r2SCAN+rVV10 run on organosilicate glass (SiCOH) with two methyl groups to three Si (modelled as Si27C18O45H54), one Kr atom, at one cell's bottleneck, centred 2.53 Å from the nearest atom of the undisturbed glass, closest contact Kr to H 2.77 Å (remark: not checked against measurements; the glass is a bond-switching model) finished: percolation barrier for permeation through the glass, measured from the free gas = 0.20 eV, diffusion activation energy E_D (maximum along the most favourable pathway through the glass, measured from the most stable site) = 0.47 eV, zero-point vibrational energy correction to the permeation barrier height = 0.01 eV
r2SCAN on r2SCAN+rVV10 geometries run on P-doped amorphous SiO2 (PSG) with eight Si atoms for every P atom (simulation cell Si₃₂P₄O₇₄), one Ar atom, at the bottleneck of one simulation cell, within a ring of 7 Si, 2 P and 9 O, centered 1.83 Å from the nearest atom of the unperturbed glass, shortest contact Ar···O 2.58 Å (remark: not checked against measurements; the glass is a bond-switching model) finished: percolation barrier for permeation through the glass, measured from the free gas = 1.58 eV, diffusion activation energy E_D (maximum along the most favourable pathway through the glass, measured from the most stable site) = 1.62 eV
r2SCAN on r2SCAN+rVV10 geometries run on vitreous SiO₂, one H2O molecule, at one supercell's bottleneck, with a closest O–Si contact of 2.01 Å and its centre 1.96 Å from the nearest atom of the empty host (remark: the same calculation in r2SCAN+rVV10 missed its lab check on average over such films; a learned potential made the glass; what the saddle joins is unconfirmed; the barrier is only a lower bound for its path) finished: percolation barrier for permeation through the glass, measured from the free gas = 0.31 eV, diffusion activation energy E_D (maximum along the most favourable pathway through the glass, measured from the most stable site) = 0.61 eV
r2SCAN on r2SCAN+rVV10 geometries run on hydrogenated amorphous carbon with 36 atomic percent hydrogen (simulated as C₉₆H₅₄), one Xe atom, bottleneck in one amorphous cell, ringed by 24 C atoms, centred 1.79 Å from the closest atom of the unperturbed matrix, shortest contact d(Xe–H) = 2.27 Å (remark: not checked against measurements; the glass is a bond-switching model) finished: percolation barrier for permeation through the glass, measured from the free gas = 3.76 eV, diffusion activation energy E_D (maximum along the most favourable pathway through the glass, measured from the most stable site) = 3.55 eV
PBE0-D3(BJ) on r2SCAN+rVV10 geometries run on BPSG oxide with atomic ratios B/Si = 3/14 and P/Si = 2/14 (simulation cell Si₂₈B₆P₄O₇₅), one Kr atom, bottleneck in one cell, ring of 7 Si + 1 B + 3 P + 11 O, center 2.3 Å from the closest atom of the pristine glass, closest contact d(Kr–O) = 2.76 Å (remark: not checked against measurements; the glass is a bond-switching model) finished: percolation barrier for permeation through the glass, measured from the free gas = 1.09 eV, diffusion activation energy E_D (maximum along the most favourable pathway through the glass, measured from the most stable site) = 1.29 eV
rev-vdW-DF2 on r2SCAN+rVV10 geometries run on vitreous Al₂O₃, one Kr atom, one amorphous cell, at its Al5O5 ring bottleneck, nearest atom 1.56 Å from the center in the gas-free matrix, minimum penetrant–matrix distance Kr–O 2.46 Å (remark: not checked against measurements; a learned potential made the glass; bonds of the glass change; one of the path's saddles is unconfirmed, so the barrier may be too low; a lower path may be missing; the top is approximate, as no saddle converged) finished: percolation barrier for permeation through the glass, measured from the free gas = 6.29 eV, diffusion activation energy E_D (maximum along the most favourable pathway through the glass, measured from the most stable site) = 4.85 eV
PBE0-D3(BJ) on r2SCAN+rVV10 geometries run on H-free amorphous silicon oxycarbide with 9 at.% C (Si₄₂C₁₀O₆₄ model), one CO molecule, bottleneck in one glass model, ring made of 6 Si, 1 C and 5 O atoms, centred 1.78 Å from the nearest unperturbed host atom, closest guest–host contact C–O at 2.30 Å (remark: not checked against measurements; the glass is a bond-switching model; for the intact gas, which may also react with the glass) finished: percolation barrier for permeation through the glass, measured from the free gas = 2.56 eV, diffusion activation energy E_D (maximum along the most favourable pathway through the glass, measured from the most stable site) = 2.93 eV
r2SCAN on r2SCAN+rVV10 geometries run on vitreous Si₄O₅N₂, one Kr atom (remark: not checked against measurements; a learned potential made the glass) finished: permeation energy barrier ΔE_perm (top of the easiest pathway through the glass, with the free gas as zero), median value for 5 cells = 3.37 eV, overall diffusion barrier along the optimal minimum-energy path (MEP) through the glass, referenced to the lowest-energy site (5-cell median) = 3.37 eV